DFT results

formula  symmetry  theory  remark  result
(NH4)2SnCl6  Fm-3m  r2SCAN+rVV10  has imaginary modes  minimum phonon frequency (negative if imaginary) -127 1/cm; ω_max 3427 1/cm; frequency of the uppermost LO branch as q → 0 3427 1/cm
SbS  P-3m1  r2SCAN+rVV10  has imaginary modes  minimum phonon frequency (negative if imaginary) -75 1/cm
Ge2As2Se5  P-3m1  r2SCAN+rVV10  has imaginary modes  minimum phonon frequency (negative if imaginary) -78 1/cm; ω_max 235 1/cm
beta′-diarsenic tritelluride  -  r2SCAN+rVV10  has imaginary modes  minimum phonon frequency (negative if imaginary) -63 1/cm; ω_max 208 1/cm
Fe2YBaO5  P4/mmm  r2SCAN+U  has imaginary modes  minimum phonon frequency (negative if imaginary) -426 1/cm; ω_max 697 1/cm; frequency of the uppermost LO branch as q → 0 647 1/cm
SnBiCsCl6  P312  r2SCAN+rVV10  has imaginary modes  minimum phonon frequency (negative if imaginary) -48 1/cm; ω_max 248 1/cm
Li3Nb4O12  P1  r²SCAN  has imaginary modes  minimum phonon frequency (negative if imaginary) -18 1/cm
InPdAgF6  P4_2nm  r²SCAN  has imaginary modes  minimum phonon frequency (negative if imaginary) -23 1/cm; ω_max 511 1/cm
ZrInMnF7  Cmcm  r2SCAN+U  has imaginary modes  minimum phonon frequency (negative if imaginary) -66 1/cm; ω_max 587 1/cm
strontium titanium trioxide (SrTiO3)  P6_3/mmc  r²SCAN  has imaginary modes  minimum phonon frequency (negative if imaginary) -93 1/cm; ω_max 869 1/cm
Ti2Cu2Eu2Ba2O11  P4/mmm  r²SCAN  has imaginary modes  minimum phonon frequency (negative if imaginary) -140 1/cm
Nb2SrF11  Ibam  r²SCAN  has imaginary modes  minimum phonon frequency (negative if imaginary) -43 1/cm
W2Ba3O9  R-3m  r²SCAN  has imaginary modes  minimum phonon frequency (negative if imaginary) -72 1/cm; ω_max 882 1/cm; frequency of the uppermost LO branch as q → 0 882 1/cm
PbTiO3  P21/m  r2SCAN+rVV10  has imaginary modes  minimum phonon frequency (negative if imaginary) -80 1/cm; ω_max 796 1/cm; frequency of the uppermost LO branch as q → 0 780 1/cm
WCaSrBaO6  Cm  r²SCAN  has imaginary modes  minimum phonon frequency (negative if imaginary) -52 1/cm; ω_max 827 1/cm; frequency of the uppermost LO branch as q → 0 825 1/cm
As8Se9  R-3m  r2SCAN+rVV10  has imaginary modes  minimum phonon frequency (negative if imaginary) -52 1/cm
TlI-type stannous sulfide  -  r2SCAN+rVV10  has imaginary modes  minimum phonon frequency (negative if imaginary) -94 1/cm; ω_max 297 1/cm; frequency of the uppermost LO branch as q → 0 295 1/cm
Ba2Nb6O21Te2  C2/m  r²SCAN  has imaginary modes  minimum phonon frequency (negative if imaginary) -45 1/cm; ω_max 963 1/cm; frequency of the uppermost LO branch as q → 0 962 1/cm
double perovskite ReZnBa2O6  -  r²SCAN  has imaginary modes  minimum phonon frequency (negative if imaginary) -427 1/cm
VCaO3  P-1  r2SCAN+U  has imaginary modes  minimum phonon frequency (negative if imaginary) -75 1/cm
Sb4SiTe7  P-3m1  r2SCAN+rVV10  has imaginary modes  minimum phonon frequency (negative if imaginary) -18 1/cm
Al3La4O10  I4/mmm  r²SCAN  has imaginary modes  minimum phonon frequency (negative if imaginary) -150 1/cm
ZrLa6O12  R-3  r²SCAN  has imaginary modes  minimum phonon frequency (negative if imaginary) -84 1/cm
InCa4O5  I4/m  r²SCAN  has imaginary modes  minimum phonon frequency (negative if imaginary) -417 1/cm
Tl2TeBr6  P4/mnc  r2SCAN+rVV10  has imaginary modes  minimum phonon frequency (negative if imaginary) -15 1/cm; ω_max 217 1/cm; frequency of the uppermost LO branch as q → 0 217 1/cm
Ba2Ti7O16  R-3  r²SCAN  has imaginary modes  minimum phonon frequency (negative if imaginary) -57 1/cm; ω_max 778 1/cm
Y4N2Te2Se  C2/m  r²SCAN  has imaginary modes  minimum phonon frequency (negative if imaginary) -21 1/cm; ω_max 652 1/cm; frequency of the uppermost LO branch as q → 0 652 1/cm
AlTe  Fmm2  r2SCAN+rVV10  has imaginary modes  minimum phonon frequency (negative if imaginary) -13 1/cm; ω_max 438 1/cm
Co-åkermanite (CoCa2Si2O7)  -  r2SCAN+U  has imaginary modes  minimum phonon frequency (negative if imaginary) -29 1/cm; ω_max 1085 1/cm; frequency of the uppermost LO branch as q → 0 1080 1/cm
Cs2Cu3IrF12  R-3m  r²SCAN  has imaginary modes  minimum phonon frequency (negative if imaginary) -26 1/cm; ω_max 607 1/cm; frequency of the uppermost LO branch as q → 0 603 1/cm
AuCa2N  R3m  r²SCAN  has imaginary modes  minimum phonon frequency (negative if imaginary) -9 1/cm; ω_max 498 1/cm; frequency of the uppermost LO branch as q → 0 493 1/cm
AuBi3O6  P2/m  r²SCAN  has imaginary modes  minimum phonon frequency (negative if imaginary) -89 1/cm; ω_max 613 1/cm; frequency of the uppermost LO branch as q → 0 610 1/cm